SnCuAu [I4/mmm] / PBE+D3(BJ) / density of states within about 0.2 eV of the Fermi energy 0.306 states/eV per atom
MoTiCa2O6 [Fm-3m] / optB88-vdW / density of states within about 0.2 eV of the Fermi energy 0.333 states/eV per atom
epsilon-Ti2N, (001) in-plane biaxial strain of +0.5% / SCAN / density of states within about 0.2 eV of the Fermi energy 0.465 states/eV per atom
NbTiSr2O6 [P4/mmm], (110) in-plane biaxial strain of +2.4% / SCAN / density of states within about 0.2 eV of the Fermi energy 0.225 states/eV per atom
MoW5TiTa [R3m] / LAK / density of states within about 0.2 eV of the Fermi energy 0.597 states/eV per atom
B2 FeCo [Pm-3m] / GGA-PBEsol / density of states within about 0.2 eV of the Fermi energy 0.760 states/eV per atom / mean Fermi velocity ⟨vF⟩ 3.703 10⁵ m/s / electron spin polarization in an energy window around EF -59.31 % / Voigt–Reuss–Hill shear modulus 98.72 GPa / VRH-averaged elastic modulus E 256.9 GPa / elastic constant C11 290.5 GPa
PbHgTe2 [R-3m], at 2 GPa / vdW-DF-cx / density of states within about 0.2 eV of the Fermi energy 0.302 states/eV per atom / mean Fermi velocity ⟨vF⟩ 6.520 10⁵ m/s
Zr4CN3 [Cmmm], uniaxial strain ε = -2% along [001] / LDA / density of states within about 0.2 eV of the Fermi energy 0.262 states/eV per atom / total energy per atom referenced to zero strain 6.249 meV per atom / uniaxial stress σ (positive in tension) -8.612 GPa
NiPdGe2 [Pmc21] / RPBE / density of states within about 0.2 eV of the Fermi energy 0.287 states/eV per atom
Cu3MgO4 [Pm] / GGA-PBEsol / density of states within about 0.2 eV of the Fermi energy 0.854 states/eV per atom
TaSiC2 [R3m] / GGA-PBEsol / density of states within about 0.2 eV of the Fermi energy 0.385 states/eV per atom / mean Fermi velocity ⟨vF⟩ 3.735 10⁵ m/s
Sn [Cmmm] / GGA-PBEsol / density of states within about 0.2 eV of the Fermi energy 0.546 states/eV per atom / mean Fermi velocity ⟨vF⟩ 13.60 10⁵ m/s / Voigt–Reuss–Hill shear modulus 13.76 GPa / VRH-averaged elastic modulus E 38.06 GPa / ν (Hill average) 0.384 / longitudinal sound velocity vl (polycrystalline) 3.210 km s⁻¹; vs observed: Sn (I41/amd): longitudinal speed of sound = 3320 m/s (298 K, rolled); Sn (tetragonal, I41/amd): Poisson's ratio = 0.33 (298 K); Sn (β, I41/amd): shear modulus = 18.4 GPa (293 K), Young's modulus = 50 GPa (298 K)